First-principles data

formula; case; functional; remark; result
amorphous In-Ga-Zn oxide (In:Ga:Zn = 1:4:1); O atom (bonded to 2 Ga and 1 Zn at 1.82 to 2.01 Å), defect-free, quenched sample 2; DFT (r2SCAN); "such values missed their lab check; a learned potential made the glass"; "¹⁷O quadrupole coupling constant (C_Q) 4.93 MHz; EFG asymmetry parameter η 0.37"
reduced-density amorphous InGaZnO4 (ρ = 5.53 g cm⁻³); O atom (bonded to 1 Ga and 2 Zn at 1.82 to 1.98 Å), quenched structure 7, no defects; LAK on r2SCAN geometries; "such values missed their lab check; a learned potential made the glass"; ¹⁷O quadrupole coupling constant (C_Q) 5.21 MHz
amorphous phase of In-Ga-Zn-O with 2:2:1 cation stoichiometry; "O atom (of a hydroxyl; neighbours Ga at 2.08 Å (which has 5 O), In at 2.23 Å (6 O), In at 2.33 Å (5 O); H at 0.973 Å; 0.97 Å from the defect) at interstitial H (charge +1; as a hydroxyl; nearest metals Ga at 2.5 Å, In at 2.7 Å, Ga at 2.8 Å, Zn at 2.8 Å and In at 2.9 Å)"; LAK on r2SCAN geometries; "such values missed their lab check; a learned potential made the glass"; "¹⁷O quadrupole coupling constant (C_Q) -6.78 MHz; EFG asymmetry parameter η 0.14"
Ga2O3 with an amorphous structure; "O atom (bonded to 3 Ga; 2.48 Å from the defect) at interstitial H (charge -1; as H on metal; nearest metals Ga at 1.6 Å, Ga at 1.7 Å, Ga at 2.5 Å, Ga at 2.6 Å and Ga at 3.2 Å)"; HSE06 on r2SCAN geometries; "such values missed their lab check; a learned potential made the glass; usually not the lowest form at this charge"; ¹⁷O quadrupole coupling constant (C_Q) 5.28 MHz